{"compound": "Ca4MgN", "space_group": "Cmcm", "method": "r²SCAN+rVV10", "remark": "the magnetic order is undecided", "net magnetic moment μ [μB per atom]": 0.05}
{"compound": "Ruddlesden-Popper Sr3Fe2O6", "space_group": "I4/mmm", "method": "r²SCAN+rVV10, for its lowest face", "γ_s [J/m^2]": 0.89, "ionization potential of the surface [eV]": 3.70}
{"compound": "AgHg2InS4", "space_group": "Cm", "system": "P_S", "method": "the study of a defect (r²SCAN+rVV10, against HSE06's band edges)", "defect formation energy E_f (E_F at midgap, most favorable chemical potentials) [eV]": 1.85}
{"compound": "SrCu2Al3", "space_group": "P6/mmm", "method": "r²SCAN+rVV10", "E_form [eV/atom]": -0.32}